Computed values

1. zinc blende manganese mononitride: r2SCAN meta-GGA density ρ 6.075 g/cc, average distance from each atom to its closest neighbor 1.829 Å, lattice constant a 4.224 Å, mean bond length between the Mn site and its 4 nearest neighbours 1.829 Å
2. Hf₂NbAl in P4/mmm, #123, with the lattice vectors of Hf₂ZrAl: WC DOS within ~0.2 eV of EF 1.031 states/eV per atom, Fermi velocity averaged over the Fermi surface 3.046 10⁵ m/s
3. MgAu₆In in P6̄m2, #187: OFR2 (remark: doubtful) DOS within ~0.2 eV of EF 0.292 states/eV per atom
4. Ba₂AuCuAl₆ in R3̄m, #166: DFT (PBEsol) volume 22.9 Å^3/atom